Formula, System, Functional, Remark, Result
the transition state of the gas-phase ligand exchange Hf(CH3O)4 + AlH3 → HfH(CH3O)3 + AlH2(CH3O), "singlet path, step 2 of 2", ωB97X-D3(BJ), -, Al–O separation for the bond created by the reaction 1.71 Å; Mayer bond order of the new Al–O bond made by the reaction 1.08
intermediate of the gas-phase reaction Al(CH3CH(CH3)O)(CH3)2 + SiH(OSiH3)3 → Al(Si(OSiH3)3)(CH3)2 + CH3CH(CH3)OH, "singlet, whose only reacting bonds are the old Al-O and the new H-O; second reactant: a molecular model of a hydride; surface modeled: silica", ωB97X-D3(BJ), -, distance between the Al and O atoms whose bond is broken in the reaction 1.91 Å; Al-O MBO (bond broken on reaction) 0.58; distance between the H and Si atoms whose bond is broken in the reaction 2.22 Å; H-Si MBO (bond broken on reaction) 0.27; Al–Si separation for the bond created by the reaction 3.13 Å; Mayer bond order of the new Al–Si bond made by the reaction 0.03
transition state of the gas-phase reaction Al(CH3CH(CH3)O)(CH3)2 + HOSiH2OSiH2OH → Al(OSiH2OSiH2OH)(CH3CH(CH3)O)(CH3) + CH4, "singlet path, step 1 of 2; path: direct proton transfer from the second OH; second reactant: a molecular model of a pair of neighbouring silanols; surface modeled: silica", ωB97X-D3(BJ), -, Al–O separation for the bond created by the reaction 3.25 Å; Mayer bond order of the new Al–O bond made by the reaction 0.08; H–C separation for the bond created by the reaction 1.51 Å; Mayer bond order of the new H–C bond made by the reaction 0.37; H–O separation for the bond created by the reaction 3.28 Å; Mayer bond order of the new H–O bond made by the reaction 0.00
the transition state of the gas-phase ligand exchange Cu(acac)2 + AlH(CH3)2 → CuH(acac) + Al(acac)(CH3)2, "doublet path, step 2 of 2; acac: acetylacetonate", ωB97X-D3(BJ), -, Al–O separation for the bond created by the reaction 1.86 Å; Mayer bond order of the new Al–O bond made by the reaction 0.81
gas-phase reaction Al(CH3CH(CH3)O)(CH3)2 + cyclo[NHSiH2NHSiH2] → Al(NHSiH2NHSiH2OCH(CH3)2)(CH3)2, second reactant: a molecular model of a silazane ring of two Si; surface modeled: silicon nitride, ωB97X-D3(BJ), "the new group bends back onto the metal, which a surface may not allow; the bond is only partly broken in the product", distance in the product between the formerly bonded Al and O atoms 1.95 Å; BO_Mayer(Al–O) of the broken bond in the product 0.44; d(Al–N) of the new bond in the product 1.84 Å; Mayer bond order between the newly bonded Al and N atoms in the product 0.91; d(Si–O) of the new bond in the product 1.71 Å; Mayer bond order between the newly bonded Si and O atoms in the product 0.84
gas-phase reaction Al(CH3)3 + HOSiH2OSiH2OH → Al(OSiH2OSiH2OH)(CH3)2 + CH4, second reactant: a molecular model of a pair of neighbouring silanols; surface modeled: silica, ωB97X-D3(BJ), "the new group bends back onto the metal, which a surface may not allow", r_Al–O (new bond in product 1) 1.75 Å; MBO of the newly formed Al–O bond in product 1 0.94; r_H–O (new bond in product 1) 0.97 Å; MBO of the newly formed H–O bond in product 1 0.90; Hirshfeld charge of Al in the first product 0.52 e
the gas-phase protolysis Al(CH3)3 + CH3OH → Al(CH3O)(CH3)2 + CH4, -, ωB97X-D3(BJ), -, r_Al–O (new bond in product 1) 1.70 Å; MBO of the newly formed Al–O bond in product 1 1.14; Hirshfeld charge of Al in the first product 0.62 e; d(H–C) of the new bond in the second product 1.10 Å; Mayer bond order between the newly bonded H and C atoms in the second product 1.00
reactant complex of the gas-phase reaction Al(CH3CH(CH3)O)(CH3)2 + SiH3NHSiH3 → Al(N(SiH3)2)(CH3)2 + CH3CH(CH3)OH, singlet; second reactant: a molecular model of an imide bridge; surface modeled: silicon nitride, ωB97X-D3(BJ), -, distance between the Al and O atoms whose bond is broken in the reaction 1.74 Å; Al-O MBO (bond broken on reaction) 1.03; distance between the H and N atoms whose bond is broken in the reaction 1.02 Å; H-N MBO (bond broken on reaction) 0.87; Al–N separation for the bond created by the reaction 2.07 Å; Mayer bond order of the new Al–N bond made by the reaction 0.45